DFT results

Cd3 S5 Zn2, (100) slab, ~8 Å thick ({110} of the parent cubic lattice), outermost S replaced by Te
functional: PBEsol
electron affinity: 3.69 eV

RuPt (P4/mmm)
functional: r2SCAN
lattice constant a: 2.714 Å
lattice constant c: 3.908 Å
density: 17.08 g/cm³
mean distance to the nearest neighbour: 2.714 Å
shortest distance between two atoms: 2.714 Å

Al1 Pt1 Y4 Zn2 (R-3m), (11-20) facet, 12.4 Å thick
functional: PBEsol
density of states within about 0.2 eV of the Fermi level: 0.683 states/eV per atom

Cu2 Pd10 Re3 Ti1 (Pmmm)
functional: SevenNet-l3i5 (machine-learned potential)
volume: 14.9 Å³/atom

O3 Te1 (C2/m), 2D form, 3 ML
functional: N12-SX
calculated smallest direct gap: 4.645 eV
hole mass (harmonic mean over directions): 4.726 m_e

MgZrTa2O8 (P2), neutral O vacancy (site 4 of 4), 24-atom cell, from the pure elements
functional: HSE06
remark: doubtful: it includes the strain energy of another functional's geometry
defect formation energy: 6.16 eV

Fe6 Ga1 (R-3m), (0001) facet, 11.4 Å thick
functional: HISS
calculated band gap: 0.00 eV

Sc6 Si1 Zn5 (Cmmm)
functional: PBEsol
remark: without LO-TO splitting
top optical phonon: 304 cm-1

Hf1 Mg2 Pt3 (P-3m1)
functional: HSE06
density of states within about 0.4 eV of the Fermi level: 0.369 states/eV per atom

Al1 In2 P3 (Cm), (010) facet, 18.3 Å thick
functional: PBEsol
ionization energy: 5.34 eV

Ge1 Hf1 Pt1 (Pnma)
functional: mBEEF
calculated band gap: 0.00 eV

Cl6 Cs2 Sn1 (P-3m1), (10-10) facet, 6.2 Å thick
functional: r2SCAN+SOC
electron affinity: 3.09 eV